At the LDA level, a neutral aluminum vacancy defect (Vac$_{\mathrm{Al}}$) in Re$_2$AlB$_2$ [Cmmm] (25-atom simulation cell) shows a mean outward relaxation of the nearest neighbours around the defect of -0.013 Å and a maximum change in position of a host atom of 0.093 Å.
According to PBE, HfPdAl [F-43m] (remark: doubtful) has a density of states N(E) averaged over approximately E$_F$ ± 0.4 eV of 1.119 states/eV per atom.
At the vdW-DF-C09 level, an ultrathin sheet of Mo$_2$SeTe$_3$ [Pmn2$_1$] (2 monolayers) shows an energy of cleavage of 0.48 J/m².
According to MACE-MPA-0+D3(BJ) (machine-learned potential), YScIn2N4 [C2/m] has a frequency of the lowest Γ-point optical mode (negative values denote imaginary frequencies) of 102.1 cm-1.